{"compound": "antifluorite Rb2Te", "space_group": "Fm-3m", "method": "hybrid DFT (HSE06)", "computed min. direct gap [eV]": 2.93}
{"compound": "TbH3", "space_group": "P-3c1, No. 165", "method": "hybrid DFT (HSE06)", "remark": "4f levels left out", "computed min. direct gap [eV]": 0.28}
{"compound": "Sr2GeS4", "space_group": "Fd-3m", "method": "DFT (r2SCAN)", "computed min. direct gap [eV]": 0.52}
{"compound": "RhSbS3", "space_group": "Pnma, No. 62", "method": "hybrid DFT (HSE06)", "computed min. direct gap [eV]": 1.68, "computed E_g^SOC [eV]": 1.13}
{"compound": "Ti4Te5", "space_group": "P1, No. 1", "method": "r²SCAN+rVV10", "computed min. direct gap [eV]": 0.34}
{"compound": "Mn2RhH4Br", "space_group": "P-4m2, No. 115", "method": "hybrid DFT (HSE06)", "computed min. direct gap [eV]": 1.20}
{"compound": "MgZrSe3", "space_group": "P21/m, No. 11", "method": "r²SCAN+rVV10", "computed min. direct gap [eV]": 0.86}
{"compound": "Ba2MgIrO6", "space_group": "Fm-3m, No. 225", "method": "hybrid DFT (HSE06)", "computed min. direct gap [eV]": 1.76}
{"compound": "K2Cd4MnO4(ClO4)(OH)8", "space_group": "P21", "method": "hybrid DFT (HSE06)", "computed min. direct gap [eV]": 1.86, "computed E_g^SOC [eV]": 1.83}
{"compound": "CuPdO2", "space_group": "I41/amd, No. 141", "method": "r²SCAN+U", "computed min. direct gap [eV]": 1.04}
{"compound": "ordered Cr2Se0.5S2.5", "space_group": "Iba2, No. 45", "method": "hybrid DFT (HSE06)", "computed min. direct gap [eV]": 1.15}
{"compound": "Sr2RuO5", "space_group": "C2/c, No. 15", "method": "hybrid DFT (HSE06)", "computed min. direct gap [eV]": 1.78, "volumetric mass density [g cm⁻³]": 5.55}